DFT results

Compound & Symmetry & System & observed & Functional & Result \\
\hline
FeN & F$\bar{4}$3m, No. 216 & - & - & r²SCAN & shear modulus G 61 GPa; E 163 GPa \\
Nb2V9SiB6 & P4/mcc & (102) surface & - & r²SCAN & surface energy 3.4 J m-2 \\
Zn3Bi2 & P42/nmc & no spin & - & r²SCAN+rVV10 & ΔE$_{f}$ 0.2 eV/atom \\
MgSnN$_{2}$ & R$\bar{3}$m, No. 166 & - & - & r²SCAN+rVV10 & average volume per atom 11 Å3/atom \\
Pd$_{3}$B$_{2}$ & Pbcn, No. 60 & - & - & r²SCAN & magnetic moment 0.0 Bohr magnetons per atom \\
Li$_{2}$C$_{2}$O$_{4}$·8H$_{2}$O & P$\bar{1}$, No. 2 & - & - & r²SCAN & mass density 1.72 g/cc; signed distance to the hull of all other phases (positive above) 47 meV per atom; cohesive energy of the solid 3.99 eV/atom \\
TiP3N6 & P21212 & - & - & r²SCAN+rVV10 & ΔE$_{f}$ -0.7 eV/atom \\
FeCoAu$_{2}$ & P4/nmm, No. 129 & - & - & r²SCAN & average volume per atom 14 Å3/atom \\
Mn$_{2}$Ir & P$\bar{1}$, No. 2 & - & - & r²SCAN & magnetic moment 0.0 Bohr magnetons per atom \\
Sr$_{2}$MnO$_{3}$ & Pca2$_{1}$, No. 29 & - & - & HSE & calculated energy gap 2.5 eV \\
Ti4CN3 & Pm-3m & - & - & isotropic Eliashberg theory in PBEsol & isotropic Migdal–Eliashberg critical temperature 3.6 K \\
X1-Y$_{2}$SiO$_{5}$ & - & - & - & r²SCANh & magnetic moment 0.0 Bohr magnetons per atom \\
Ba$_{3}$ScRhBi$_{4}$ & Amm2, No. 38 & no spin & - & r²SCAN & ΔE$_{f}$ -0.9 eV/atom \\
Mg$_{3}$W$_{7}$N$_{12}$ & P$\bar{3}$1m, No. 162 & - & - & GGA-PBEsol & shear modulus G 207 GPa; E 497 GPa \\
Nd$_{2}$ZrVO$_{6}$ & P2$_{1}$/c, No. 14 & - & - & r²SCAN & mass density 6.70 g/cc; signed distance to the hull of all other phases (positive above) 27 meV per atom \\
SrVN2 & P4/nmm & - & - & r²SCAN & average volume per atom 14 Å3/atom \\
LiBH4 & P42/n & (110) surface & - & r²SCAN & surface energy 0.1 J m-2 \\
VWC$_{2}$ & P6$_{3}$/mmc, No. 194 & no spin & - & r²SCAN & average volume per atom 10 Å3/atom \\
Sr3GaO2 & I4mm & - & - & r²SCAN & ΔE$_{f}$ -2.1 eV/atom \\
Ba$_{2}$MnAlN$_{3}$ & P1, No. 1 & - & - & r²SCAN & mass density 4.40 g/cc; signed distance to the hull of all other phases (positive above) 265 meV per atom; cohesive energy of the solid 4.36 eV/atom \\
Ta4V13W2CrB16 & I4/m & - & - & r²SCAN & average volume per atom 10 Å3/atom \\
GdAlO3 & R-3c & - & GdAlO3 (Pnma): ordered moment 6.1 μB (for Gd, below 0.83 of the Néel temperature, neutron diffraction) & r²SCAN & maximum local magnetic moment 6.87 μB; magnetization 0.00 T; FM stabilisation energy against the most favourable competing order -2.3 meV per magnetic atom \\
GaTaO$_{2}$ & Pmma, No. 51 & - & - & r²SCAN & magnetic moment 0.0 Bohr magnetons per atom \\
AgGa$_{4}$P$_{3}$Se$_{2}$ & P2, No. 3 & - & - & r²SCAN+rVV10 & ΔE$_{f}$ -0.5 eV/atom \\